DFT results

With DFT (r2SCAN), we obtain for Nb4TiC3 (space group P63/mmc) (at 16 GPa) a dilatation ΔV/V of -6.246 %.
Calculations on Hf4ZrSe8Te2 (space group P3m1) (pressure: 6 GPa) with r2SCAN+rVV10 yield a dilatation ΔV/V of -11.86 %.
With r2SCAN+D3(BJ), we obtain for coronene (C24H12) (pressure: 2 GPa) a dilatation ΔV/V of -10.10 %.
With DFT (r2SCAN), we obtain for TaNbC2 (space group P-3m1) (at 4 GPa) a dilatation ΔV/V of -1.506 %.
Calculations on K2NiF4-type Sr2SnO4 (space group I4/mmm) (pressure: 3 GPa) with hybrid DFT (HSE06) yield a dilatation ΔV/V of -2.260 %.
Calculations on AgCu2Al4 (space group R-3m) (pressure: 4 GPa) with DFT (r2SCAN) yield a dilatation ΔV/V of -3.306 %.
Calculations on Ni9Al2Si (space group P4/mmm) (at 6 GPa) with DFT (r2SCAN) yield a dilatation ΔV/V of -2.607 %.
With DFT (r2SCAN), we obtain for Sc3GeN2 (space group P63/mmc) (at 6 GPa) a dilatation ΔV/V of -3.648 %.
With DFT-PBEsol, we obtain for RaMnTeO6 (space group P312) (at 6 GPa) a dilatation ΔV/V of -5.337 %.
Calculations on BaYPdNiO5 (space group P4mm) (pressure: 5 GPa) with DFT (r2SCAN) yield a dilatation ΔV/V of -3.568 %.
Calculations on RhIn3 (space group P42/mnm) (at 4 GPa) with DFT (r2SCAN) yield a dilatation ΔV/V of -4.069 %.
Calculations on Ti6MnCo (space group I4/mmm) (at 1.5 GPa) with DFT (r2SCAN) yield a dilatation ΔV/V of -1.046 %.
Calculations on Te (space group R-3) (pressure: 2 GPa) with hybrid DFT (HSE06) yield a dilatation ΔV/V of -14.87 %.
Calculations on Sc4ZrFe5 (space group P4/mmm) (pressure: 2 GPa) with DFT (r2SCAN) (remark: doubtful: the cell's symmetry or starting geometry may have kept it from a lower structure) yield a dilatation ΔV/V of -3.132 %.
With HSE06+D3, we obtain for In4Ga2Se5S (space group P3m1) (pressure: 8 GPa) a dilatation ΔV/V of -16.53 %.
Calculations on Pb3Hg2S4Te (space group R3m) (pressure: 6 GPa) with DFT (r2SCAN) yield a dilatation ΔV/V of -8.045 %.
Calculations on In3Al4As4Bi3 (space group R3m) (pressure: 2 GPa) with DFT (r2SCAN) yield a dilatation ΔV/V of -3.448 %.
Calculations on HfZrTaS6 (space group P3m1) (pressure: 1 GPa) with r2SCAN+D3(BJ) yield a dilatation ΔV/V of -2.608 %.
Calculations on HfSnSe2Te2 (space group P3m1) (pressure: 6 GPa) with r2SCAN+D3(BJ) yield a dilatation ΔV/V of -12.66 %.
With DFT (r2SCAN), we obtain for Sc3YN2 (space group P63/mmc) (at 8 GPa) a dilatation ΔV/V of -7.080 %.
With r2SCAN+D3(BJ), we obtain for I (space group I4/mmm) (pressure: 2 GPa) a dilatation ΔV/V of -8.944 %.
With DFT (r2SCAN), we obtain for AgIn8 (space group I4/mmm) (pressure: 6 GPa) a dilatation ΔV/V of -9.604 %.
With HSE06+D3, we obtain for InS (space group P63/mmc) (pressure: 8 GPa) a dilatation ΔV/V of -16.17 %.
With DFT (r2SCAN), we obtain for hematophanite (Pb4Fe3O8Cl) (pressure: 6 GPa) a dilatation ΔV/V of -5.471 %.
With DFT-PBEsol, we obtain for Ce2PdIn8 (space group P4/mmm) (at 4 GPa) a dilatation ΔV/V of -4.835 %.
Calculations on Ca4SnTe5 (space group I4/mmm) (pressure: 4.5 GPa) with DFT (r2SCAN) yield a dilatation ΔV/V of -8.705 %.
With HSE06+D3, we obtain for CS14 (space group R-3m) (pressure: 1 GPa) a dilatation ΔV/V of -10.90 %.
Calculations on Ga7NP3As3 (space group R3m) (pressure: 4.5 GPa) with DFT (r2SCAN) yield a dilatation ΔV/V of -4.639 %.
Calculations on Ga6NP4As (space group P3m1) (pressure: 10 GPa) with DFT (r2SCAN) yield a dilatation ΔV/V of -8.670 %.
With rev-vdW-DF2, we obtain for CrSCl (space group P3m1) (at 2 GPa) a dilatation ΔV/V of -5.207 %.
With HSE06+D3, we obtain for C6H12N3OP (space group R3m) (pressure: 8 GPa) a dilatation ΔV/V of -20.63 %.
Calculations on Mg3Ag2P2S (space group P4/mmm) (pressure: 4 GPa) with DFT (r2SCAN) yield a dilatation ΔV/V of -4.386 %.